We ran PET-MAD-S 1.6 (machine-learned potential) on SrSi₂ (P3̄m1) and found that its shear modulus (Hill average) is 30.44 GPa, its Young's modulus (Hill average) is 76.51 GPa, its elastic constant C11 is 110.6 GPa, its elastic constant C12 is 43.55 GPa, its elastic constant C13 is 35.54 GPa and its elastic constant C33 is 54.84 GPa.
We ran PBEsol on Ba₃ZnHgP₄ (Cm) and found that its shear modulus (Hill average) is 29.78 GPa, its Young's modulus (Hill average) is 74.89 GPa, its highest zone-centre vibration of the computed cell is 414.7 cm⁻¹, its energy of mixing from Ba3Zn2P4 and Ba3Hg2P4 in the C2/m structure is 9.820 meV/atom, its Poisson's ratio (Hill average) is 0.257 and its longitudinal speed of sound in a polycrystal is 3.991 km/s.
When NbVMo2B4 (Amm2) is calculated with MACE-MPA-0 (machine-learned potential), the shear modulus (Hill average) is 195.0 GPa, the Young's modulus (Hill average) is 486.0 GPa, the Poisson's ratio (Hill average) is 0.246, the longitudinal speed of sound in a polycrystal is 8.730 km/s, the transverse speed of sound in a polycrystal is 5.066 km/s and the elastic Debye temperature is 767.9 K.
We ran EAM (force field) on Zr₆Co₄AgAu (I4/mmm) and found that its shear modulus (Hill average) is 38.51 GPa, its Young's modulus (Hill average) is 105.1 GPa, its highest zone-centre vibration of the computed cell is 248.3 cm⁻¹, its energy of mixing from Zr3Co2Au and Zr3Co2Ag in the P4/mmm structure is -3.289 meV/atom, its Poisson's ratio (Hill average) is 0.365 and its longitudinal speed of sound in a polycrystal is 4.617 km/s.
When Ag₃Cu₇ (P4/mmm) is calculated with EAM (force field) (remark: doubtful: it relaxed to a cell whose proportions differ from the given one's by over 8%), the shear modulus (Hill average) is 43.66 GPa, the Young's modulus (Hill average) is 118.3 GPa, the elastic constant C11 is 221.3 GPa, the elastic constant C12 is 85.19 GPa, the elastic constant C13 is 121.6 GPa and the elastic constant C33 is 141.8 GPa.
We ran PET-OMAD-S (machine-learned potential) on Ti₃Cu₂Al₄ (C2/m) and found that its shear modulus (Hill average) is 70.46 GPa, its Young's modulus (Hill average) is 174.7 GPa, its Poisson's ratio (Hill average) is 0.240, its longitudinal speed of sound in a polycrystal is 6.610 km/s, its transverse speed of sound in a polycrystal is 3.867 km/s and its elastic Debye temperature is 519.7 K.
We ran PBEsol on MgZn₃O₄ (Pmmm) and found that its shear modulus (Hill average) is 79.23 GPa, its Young's modulus (Hill average) is 207.3 GPa, its Poisson's ratio (Hill average) is 0.309, its longitudinal speed of sound in a polycrystal is 6.842 km/s, its transverse speed of sound in a polycrystal is 3.600 km/s and its elastic Debye temperature is 562.8 K.
We ran GAM on Cu2Al2SeTe3 (C2) and found that its shear modulus (Hill average) is 23.46 GPa, its Young's modulus (Hill average) is 58.91 GPa and its Poisson's ratio (Hill average) is 0.256.
When CaSn2 (R-3m) is calculated with PET-OMat-S (machine-learned potential), the shear modulus (Hill average) is 16.37 GPa, the Young's modulus (Hill average) is 42.21 GPa, the elastic constant C11 is 61.53 GPa, the elastic constant C12 is 22.11 GPa, the elastic constant C13 is 26.86 GPa and the elastic constant C33 is 35.43 GPa.
We ran SevenNet-l3i5+D3(BJ) (machine-learned potential) on In₆Ga₄As₃P₅Sb₂ (Cm) and found that its shear modulus (Hill average) is 23.81 GPa, its Young's modulus (Hill average) is 62.76 GPa, its highest zone-centre vibration of the computed cell is 338.5 cm⁻¹, its energy of mixing from In3Ga2P4Sb and In3Ga2As4Sb in the R3m structure is -0.812 meV/atom, its Poisson's ratio (Hill average) is 0.318 and its Vickers hardness (empirical estimate) is 3.596 GPa.
When Mg₂HgZnS₄ (I4̄2m) is calculated with MACE-MPA-0 (machine-learned potential), the shear modulus (Hill average) is 21.00 GPa, the Young's modulus (Hill average) is 56.20 GPa, the elastic constant C11 is 73.99 GPa, the elastic constant C12 is 51.27 GPa, the elastic constant C13 is 49.50 GPa and the elastic constant C33 is 72.06 GPa.
We ran MACE-MPA-0 (machine-learned potential) on Ti2RuPtBi2 (I-42d) and found that its shear modulus (Hill average) is 19.84 GPa, its Young's modulus (Hill average) is 56.36 GPa, its elastic constant C11 is 169.7 GPa, its elastic constant C12 is 96.23 GPa, its elastic constant C13 is 92.54 GPa and its elastic constant C33 is 161.7 GPa.
We ran EAM (force field) on Co₄NiCu₂ (C2/m) and found that its shear modulus (Hill average) is 65.46 GPa, its Young's modulus (Hill average) is 172.9 GPa, its highest zone-centre vibration of the computed cell is 287.8 cm⁻¹, its energy of mixing from Co5Cu2 and Ni5Cu2 in the C2/m structure is 0.686 meV/atom, its Poisson's ratio (Hill average) is 0.321 and its longitudinal speed of sound in a polycrystal is 5.292 km/s.
We ran vdW-DF-cx on RbKH2I4 (I422) and found that its shear modulus (Hill average) is 5.30 GPa, its Young's modulus (Hill average) is 13.81 GPa, its highest zone-centre vibration of the computed cell is 942.9 cm⁻¹, its energy of mixing from KHI2 and RbHI2 in the I4/mcm structure is 2.056 meV/atom, its Poisson's ratio (Hill average) is 0.304 and its longitudinal speed of sound in a polycrystal is 2.246 km/s.
We ran PET-OMAD-S (machine-learned potential) on Li₂CdSiTe₄ (I4̄2m) and found that its shear modulus (Hill average) is 10.83 GPa, its Young's modulus (Hill average) is 28.95 GPa, its elastic constant C11 is 43.16 GPa, its elastic constant C12 is 28.14 GPa, its elastic constant C13 is 21.61 GPa and its elastic constant C33 is 38.62 GPa.
When CaMg₄Pd₂ (P4₂/mnm) is calculated with MACE-MPA-0 (machine-learned potential), the shear modulus (Hill average) is 20.23 GPa, the Young's modulus (Hill average) is 53.70 GPa, the elastic constant C11 is 68.44 GPa, the elastic constant C12 is 41.03 GPa, the elastic constant C13 is 43.21 GPa and the elastic constant C33 is 76.16 GPa.
We ran r2SCAN on CdGePAs (I2₁2₁2₁) and found that its shear modulus (Hill average) is 34.97 GPa, its Young's modulus (Hill average) is 89.63 GPa, its Poisson's ratio (Hill average) is 0.282, its longitudinal speed of sound in a polycrystal is 4.761 km/s, its transverse speed of sound in a polycrystal is 2.624 km/s and its elastic Debye temperature is 302.8 K.
When Zr₆FeCo₅ (Cmmm) is calculated with PET-OMat-S (machine-learned potential), the shear modulus (Hill average) is 50.23 GPa, the Young's modulus (Hill average) is 133.7 GPa, the Poisson's ratio (Hill average) is 0.330, the longitudinal speed of sound in a polycrystal is 5.090 km/s, the transverse speed of sound in a polycrystal is 2.562 km/s and the elastic Debye temperature is 337.8 K.
When IrSF (P3m1) is calculated with SevenNet-l3i5+D3(BJ) (machine-learned potential), the shear modulus (Hill average) is 14.11 GPa, the Young's modulus (Hill average) is 38.88 GPa, the elastic constant C11 is 131.2 GPa, the elastic constant C12 is 90.42 GPa, the elastic constant C13 is 24.94 GPa and the elastic constant C33 is 44.63 GPa.
We ran EAM (force field) on FeCoPt2 (Pmmm) and found that its shear modulus (Hill average) is 61.55 GPa, its Young's modulus (Hill average) is 169.2 GPa, its Poisson's ratio (Hill average) is 0.374, its longitudinal speed of sound in a polycrystal is 4.333 km/s, its transverse speed of sound in a polycrystal is 1.942 km/s and its elastic Debye temperature is 278.5 K.
When Rb₂KNb₃O₉ (P3m1) is calculated with N12, the shear modulus (Hill average) is 31.10 GPa, the Young's modulus (Hill average) is 84.46 GPa, the elastic constant C11 is 202.3 GPa, the elastic constant C12 is 66.81 GPa, the elastic constant C13 is 37.96 GPa and the elastic constant C33 is 203.1 GPa.
We ran PET-OMAD-S (machine-learned potential) on In₅AsSb₄ (R3̄m) and found that its shear modulus (Hill average) is 17.00 GPa, its Young's modulus (Hill average) is 46.19 GPa, its elastic constant C11 is 79.29 GPa, its elastic constant C12 is 33.59 GPa, its elastic constant C13 is 48.80 GPa and its elastic constant C33 is 67.98 GPa.
When FeCoNi₃ (R3m) is calculated with MEAM (force field), the shear modulus (Hill average) is 81.38 GPa, the Young's modulus (Hill average) is 214.6 GPa, the elastic constant C11 is 327.3 GPa, the elastic constant C12 is 139.0 GPa, the elastic constant C13 is 126.9 GPa and the elastic constant C33 is 331.6 GPa.
We ran GFN1-xTB (tight binding) on InAl₂P₂As (Imm2) and found that its shear modulus (Hill average) is 25.57 GPa, its Young's modulus (Hill average) is 68.17 GPa, its Poisson's ratio (Hill average) is 0.333, its longitudinal speed of sound in a polycrystal is 5.284 km/s, its transverse speed of sound in a polycrystal is 2.643 km/s and its elastic Debye temperature is 309.9 K.